According to r²SCAN+D3(BJ), trigonal PtSnSSe3 [P3m1] ([0001], [11-20] shear strain component = +1.5%) has a strain energy of 0.197 meV atom⁻¹ and a shearing stress (τ) of 0.182 GPa. According to DFT-r2SCAN, Ag6Ge2O7 [P21] (+1% uniaxial strain along [001]) has a strain energy of 0.113 meV atom⁻¹ and a stress along the uniaxial loading direction (positive for tension) of 0.238 GPa.